{"formula": "lone Ag adatom on stepped Cu(111) at the B step (triangular microfacet)", "xc": "transition-state theory on PBEsol with r2SCAN+rVV10's prefactor", "remark": "the same calculation in r2SCAN+rVV10 missed its lab check on barriers; only a scale, as the barrier is under 3 kT", "hop frequency per pathway on the terrace at 25 °C [s⁻¹]": 2.2e+11, "hop frequency per pathway on the terrace at 100 °C [s⁻¹]": 3.1e+11, "hop frequency per pathway on the terrace at 250 °C [s⁻¹]": 4.6e+11, "hop frequency per pathway on the terrace at 400 °C [s⁻¹]": 5.7e+11}